Task: estimate the r2SCAN result for triclinic Li3NO8Ta3 in P-1 (near configuration).
Answer: interaction energy of the pair (negative for attraction) -1.930 eV

Task: estimate the PBEsol result for a (10-10) film of RbVBr3 (about 13 Å thick, with Na for the outermost Rb).
Answer: largest spin moment on one atom 2.592 μB

Task: estimate the HSE06 result for a monoclinic ordered Ba0.2Sr0.8O(010) slab in C2/m (5.5 Å slab).
Answer: mean distance to the nearest neighbour 2.404 Å, distance between the film's outermost nuclei 3.789 Å and shortest distance between two atoms 2.292 Å

Q: What does PBEsol give for a tetragonal Ba2Se3(110) slab in I4_1md (6.4 Å slab)?
A: The ionization energy is 4.11 eV.

Q: What does HSE06 give for a tetragonal IrPt(100) slab in P4/nmm (9.6 Å slab)?
A: The calculated band gap is 0.00 eV.

Task: estimate the rSCAN result for a neutral N vacancy in CaPtN in P42/mmc (24-atom cell).
Answer: density of states within about 0.4 eV of the Fermi level 0.277 states/eV per atom

Task: estimate the SOGGA result for an orthorhombic BiInMg2(100) slab in Pmmn (10.5 Å slab).
Answer: surface energy 0.45 J/m2

Q: What does r2SCAN give for Sb substituting for Ge in PtNi3GeSi3 in R3 (1 in 4)?
A: The substitution energy is -0.42 eV.

Q: What does PET-OMat-S (machine-learned potential) give for Mo_Pt (next to 5 Se and 1 Te) in monoclinic ordered TiPtSe3.5Te0.5 in Pm (site fraction 1/4) (remark: doubtful: it includes the strain energy of another functional's geometry)?
A: The substitution energy is 0.59 eV.

Q: What does r2SCAN+rVV10 give for a neutral Cu interstitial in monoclinic BaCO3 in P21/m (40-atom cell, from the pure elements)?
A: The formation energy is 4.46 eV.

Q: What does r2SCAN give for a neutral Zn-on-Mo antisite in MoPd6Zn in P4/mmm (32-atom cell, from the pure elements)?
A: The formation energy is -1.37 eV.

Q: What does OFR2 give for P substituting for Te in Y5Te in P4/mmm (1 in 4)?
A: The substitution energy is 0.27 eV.

Task: estimate the PBEsol+DMFT result for stannite Cu2MnSe4Sn in I-42m.
Answer: largest lasting moment of a d shell in the paramagnet 4.480 μB and largest instantaneous moment of a d shell 4.525 μB

Task: estimate the vdW-DF3-opt2 result for a tetragonal InP(001) slab in P4_2/mnm (6.2 Å slab) (remark: doubtful: it includes the strain energy of another functional's geometry).
Answer: surface energy 0.76 J/m2
Measurements on InP (F-43m) find a surface energy of 0.86 J/m² ((110) face, fracture surface energy).

Task: estimate the optPBE-vdW result for monoclinic Al2CoGa2RuSc3 in Pm.
Answer: volume 16.9 Å³/atom

Q: What does PBEsol give for Te_Li⁰ (6-fold site) in monoclinic Li2MnO6Te in C2 (30-atom supercell)?
A: The net spin moment of the cell is 10 μB and the largest spin moment on one atom is 3.109 μB.

Q: What does r2SCAN+D3(BJ) give for a two-dimensional (2D) nanosheet of monoclinic HfSe3Te3Zr2 in Cm (2 layers thick)?
A: The density of states within about 0.2 eV of the Fermi level is 0.157 states/eV per atom.

Task: estimate the PBEsol result for cubic CaGePt in P2_13.
Answer: calculated band gap 0.00 eV

Task: estimate the PBEsol result for tetragonal AsAuBaPtSb in P4/nmm.
Answer: formation energy -0.74 eV/atom

Task: estimate the HSE06 result for an orthorhombic BCU(100) slab in Cmcm (9.0 Å slab) (remark: doubtful: it includes the strain energy of another functional's geometry).
Answer: surface energy 2.87 J/m2

Task: estimate the vdW-DF2 result for hexagonal La3PtRh2Sn3 in P-62m.
Answer: density of states within about 0.2 eV of the Fermi level 0.624 states/eV per atom

Q: What does PBEsol give for tetragonal Ir3Ni in P4/mmm (remark: without LO-TO splitting)?
A: The highest zone-center phonon frequency is 255 cm-1.

Q: What does r2SCAN give for a neutral Mn-on-Ti antisite in Ti2WMn3 in P4/mmm (24-atom cell, from the pure elements) (remark: doubtful)?
A: The formation energy is 0.86 eV.

Task: estimate the HSE06 result for a monoclinic BaIS(010) slab in C2/m (12.7 Å slab).
Answer: calculated band gap 2.67 eV